Simulation summary

At the r2SCAN level, a Ga atom (bonded to 4 O; 3.74 Å from the defect) at an O vacancy (charge +2; the missing O was bonded to 3 In and 1 Ga; nearest metals In at 2.2 Å, Ga at 2.2 Å, In at 2.4 Å, In at 2.9 Å and Zn at 3.5 Å) in InGaZnO4 in the amorphous state (remark: not checked against measurements; a learned potential made the glass; without the cell's charged background, about 0.2 eV higher per unit of positive charge; with the core hole its sign may differ) shows an initial-state Ga 1s core-level shift (CLS) from the mean Ga binding energy in the defect-free film of -0.02 eV and a defect-induced initial-state shift in the Ga 1s binding energy of the same atom of 0.06 eV.